Calculated properties

When CeNiAlSi₃ (Cmcm) is calculated with HSE06 hybrid DFT, the alloy formation enthalpy from the Cmcm parent compounds CeNiAl₄ and CeNiSi₄ is -11.57 meV/atom.